Formula & System & Functional & Remark & Initial-state In 1s core-level shift (CLS) from the mean In binding energy in the defect-free film [eV] & Defect-induced initial-state shift in the In 1s binding energy of the same atom [eV] \\
\hline
glassy InGaZnO$_4$ & In atom (bonded to 5 O and 1 H; to 6 O without the defect; 2.23 Å from the defect) at an O vacancy holding one H (charge +1; as H on metal; the missing O was bonded to 1 In, 1 Ga and 1 Zn; nearest metals Ga at 2.0 Å, In at 2.3 Å, Zn at 2.5 Å, Ga at 2.8 Å and Ga at 3.2 Å) & r2SCAN & not checked against measurements; a learned potential made the glass; without the cell's charged background, about 0.2 eV higher per unit of positive charge; with the core hole its sign may differ & 0.24 & 0.46 \\